First-principles data

According to r²SCAN with a full core hole, an O atom (of a hydroxyl; neighbours Ga at 1.88 Å (which has 4 O), In at 2.17 Å (5 O); H at 0.977 Å; 0.98 Å from the defect) at interstitial H (charge +1; as a hydroxyl; nearest metals Ga at 2.3 Å, Zn at 2.5 Å, In at 2.6 Å, Ga at 2.8 Å and Zn at 3.4 Å) in reduced-density amorphous InGaZnO4 (ρ = 5.24 g cm⁻³) (remark: such values missed their lab check; a learned potential made the glass; includes a lasting rearrangement of the glass) has an O K-edge onset energy relative to that of the same atom in the defect-free cell of 1.95 eV and an O K-edge absorption centroid shift relative to the same atom without the defect of 0.88 eV.